a-Ti0.6Nb0.4O2.2 gate dielectric on InGaAs2 by r²SCAN (remark: a learned potential made the glass; this method failed its lab check) -> insulator mass density ρ 3.293 g/cm³, ε_inf (insulator) 4.030
a-P0.8Y0.2O2.3 gate dielectric on GaN by r²SCAN (remark: a learned potential made the glass) -> insulator mass density ρ 2.424 g/cm³, ε_inf (insulator) 2.179
a-Zn0.6Al0.4O1.2 gate dielectric on GaN by r²SCAN (remark: a learned potential made the glass) -> insulator mass density ρ 4.020 g/cm³, ε_inf (insulator) 3.100
a-Si2Ta2O9 gate dielectric on single-layer MoS2 by r²SCAN (remark: a learned potential made the glass; this method failed its lab check) -> insulator mass density ρ 4.570 g/cm³, ε_inf (insulator) 2.940